GaCuCoSb (space group Pmc21) ((001) biaxial strain, ε = +2%) was studied in PW91, where its density of states within about 0.2 eV of the Fermi level equals 0.365 states/eV per atom.
Within DFT-LDA, PbCuLiN2 (space group P-4m2) (remark: doubtful) is found to have a density of states within about 0.2 eV of the Fermi level of 0.123 states/eV per atom.
Within DFT (PBE), ordered Ga2Se1.5Te1.5 (space group P2/m) (in the Al4Se3Te3 lattice) is found to have a density of states within about 0.2 eV of the Fermi level of 0.338 states/eV per atom.
Within PET-OMat-S (machine-learned potential), Al2Cd3Ge3C2 (space group P-6m2) (at 3 GPa) is found to have a volume of 18.7 Å³/atom.